First-principles data

formula & system & theory & remark & Ga 2p binding energy relative to the average for gallium in the defect-free film [eV] \\
\hline
InGaZnO$_{4}$ in a low-density amorphous state at 4.75 g/cm³ & Ga atom (neighbours O at 1.81, 1.84 and 1.87 Å; H at 1.63 Å; nearest metal Zn at 3.03 Å; 1.63 Å from the defect) at an O vacancy holding one H (charge +1; as H on metal; the missing O was bonded to 2 In and 1 Ga; nearest metals Ga at 1.8 Å, In at 2.3 Å, In at 2.7 Å, Zn at 3.2 Å and In at 3.5 Å) & r2SCAN ΔSCF & not checked against measurements; a learned potential made the glass; without the cell's charged background, about 0.2 eV higher per unit of positive charge & 0.45 \\